Calculated properties

We ran r2SCAN meta-GGA on a C dangling bond (backed by three Si, a C adatom over a second-layer C) near the interface of SiO2 on the polar faces of 4H-SiC (model 2) (0.4 Å into a-SiO2 from interface 1, SiO2/4H-SiC(0001) (Si face)) (remark: one site in one model; shallow levels aren't counted) and found that its q(EF = E_VBM), 4H-SiC is 1 e and its q at EF = E_CBM (4H-SiC) is 0.00 e.